{"formula": "In3Ga3SSe5", "sg": "Cm, #8", "case": "isolated sheet, number of layers: 2", "xc": "rVV10", "cleaving energy [J/m^2]": 0.33}
{"formula": "AsP3", "sg": "Pm, #6", "case": "isolated sheet, number of layers: 2", "xc": "rVV10", "cleaving energy [J/m^2]": 0.38}
{"formula": "NpSeO5", "sg": "P21/m", "case": "sheet, 1 layer", "xc": "MACE-MPA-0+D3(BJ) (machine-learned potential)", "cleaving energy [J/m^2]": 0.49}
{"formula": "ordered InSe0.5S0.5", "sg": "Imm2, #44", "case": "isolated sheet, number of layers: 2", "xc": "rVV10", "cleaving energy [J/m^2]": 0.32}
{"formula": "ZrPt4S5Se5", "sg": "Cm, #8", "case": "isolated sheet, 1L", "xc": "rVV10", "cleaving energy [J/m^2]": 0.44}
{"formula": "Bi3Sb3S4Te5", "sg": "P1, #1", "case": "isolated sheet, 1L", "xc": "HSE06+D3", "cleaving energy [J/m^2]": 0.21}
{"formula": "SnPt2S2Se4", "sg": "C2/m, #12", "case": "isolated sheet, number of layers: 2", "xc": "HSE06+D3", "cleaving energy [J/m^2]": 0.29}
{"formula": "ordered In0.5Ga0.5S0.5Te0.5", "sg": "R3m, #160", "case": "isolated sheet, number of layers: 3", "xc": "PET-MAD-S 1.6+D3(BJ) (machine-learned potential)", "cleaving energy [J/m^2]": 0.35}